crystal	symmetry	case	theory	remark	result
monoclinic HfO₂	No. 14	substitutional yttrium impurity at the hafnium site complexed with a substitutional niobium impurity at the hafnium site (Y_Hf–Nb_Hf), charge +1, spin 1/2, about C1 symmetry, nucleus: O with 1 Nb at 1.88 Å, 1 Hf at 2.20 Å and 1 Y at 2.23 Å, 2.88 Å from the atom with the most spin	PBEsol on HSE06 geometries	-	isotropic ¹⁷O hyperfine coupling a -2.58 MHz; axial ¹⁷O hyperfine coupling b (A∥ = a + 2b) -4.75 MHz; quadrupole coupling eQVzz/h of ¹⁷O -0.42 MHz; net spin on the atom (in its Voronoi cell) 0.029 electrons
adsorbate-free rutile-type TiO₂(110)	-	ordered monolayer of the thiol C12H23F3S (R-SH → RS* + H*, R = 12,12,12-trifluorododecyl, H* on a surface anion)	BEEF-vdW on rev-vdW-DF2 geometries	not checked against measurements; sensitive to the slab's thickness; a small difference, which magnifies errors	reaction energy per added molecule (on going from 2.61 to 3.49 per nm², negative if favourable) -0.2 eV